* NiSnF6 [No. 148], uniaxial strain ∥ [0001]: -1%: GGA-PBEsol highest spin moment of any atom 1.689 Bohr magnetons, elastic strain energy 0.232 meV atom⁻¹, uniaxial stress (tension positive) -0.563 GPa
* Ba2RuAlO6 [No. 225]: r2SCAN+D3(BJ)-ATM (remark: not the ground state) highest spin moment of any atom 1.684 Bohr magnetons
* LaNiO4 [No. 2], uniaxial strain ∥ [001]: -1%: HISS highest spin moment of any atom 0.898 Bohr magnetons
* Na2Fe2OS2 [No. 139]: r²SCAN highest spin moment of any atom 3.424 Bohr magnetons